Simulation summary

DFT (r2SCAN) run on SrInNbO5 [C2/c] finished: r2SCAN gap without SOC = 3.15 eV
DFT (r2SCAN) run on BaSrMgSbP [Cmc21, no. 36] finished: r2SCAN gap without SOC = 0.95 eV
DFT (r2SCAN) run on MgCd3O4 [Cmmm, no. 65] finished: r2SCAN gap without SOC = 0.51 eV
DFT (r2SCAN) run on C9H17B9FeO2 [P-1, no. 2] finished: r2SCAN gap without SOC = 2.63 eV
DFT (r2SCAN) run on C17H17NO4Zn [C2, no. 5] finished: r2SCAN gap without SOC = 3.95 eV
DFT (r2SCAN) run on SiH2Cl2 [Fdd2, no. 43] finished: r2SCAN gap without SOC = 5.78 eV
DFT (r2SCAN) run on SrY2S4 [Pnma, no. 62] finished: r2SCAN gap without SOC = 2.23 eV; vs measured: band gap 3.1 eV (orthorhombic)
DFT (r2SCAN) run on CaLuCuSeS2 [Cmcm, no. 63] finished: r2SCAN gap without SOC = 1.48 eV
DFT (r2SCAN) run on ZnTe [F-43m] finished: r2SCAN gap without SOC = 1.87 eV; vs measured: band gap 2.26 eV (cubic, 300 K)
DFT (r2SCAN) run on C10H16ClCuN4S2 [C2/c] finished: r2SCAN gap without SOC = 3.17 eV
DFT (r2SCAN) run on KV2O4(IO3)3 [Ima2] finished: r2SCAN gap without SOC = 1.85 eV
DFT (r2SCAN) run on C5H10F2N2 [C2/c, no. 15] finished: r2SCAN gap without SOC = 5.75 eV
DFT (r2SCAN) run on Rb3PaS8 [I-42m] finished: r2SCAN gap without SOC = 1.79 eV
DFT (r2SCAN) run on KCdAsO4 [R-3, no. 148] finished: r2SCAN gap without SOC = 3.04 eV
DFT (r2SCAN) run on LaY3Se6 [P21/m, no. 11] finished: r2SCAN gap without SOC = 1.08 eV
DFT (r2SCAN) run on KTlAl2Br8 [R-3, no. 148] finished: r2SCAN gap without SOC = 4.97 eV
DFT (r2SCAN) run on half-Heusler NbIrSn finished: r2SCAN gap without SOC = 0.87 eV
DFT (r2SCAN) run on AuSc3O6 [P-1] finished: r2SCAN gap without SOC = 2.21 eV
DFT (r2SCAN) run on C7H5NO3S [P21/c, no. 14] finished: r2SCAN gap without SOC = 3.80 eV
DFT (r2SCAN) run on K7BiO2 [Cmmm, no. 65] finished: r2SCAN gap without SOC = 0.10 eV
DFT (r2SCAN) run on TlTaOBr2Cl2 [C2, no. 5] finished: r2SCAN gap without SOC = 2.16 eV
DFT (r2SCAN) run on C14H11Br2N [P21, no. 4] finished: r2SCAN gap without SOC = 2.88 eV
DFT (r2SCAN) run on SrCa(CO3)2 [Pmc21, no. 26] finished: r2SCAN gap without SOC = 5.50 eV
DFT (r2SCAN) run on LiBiIn4S8 [R3m, no. 160] finished: r2SCAN gap without SOC = 0.37 eV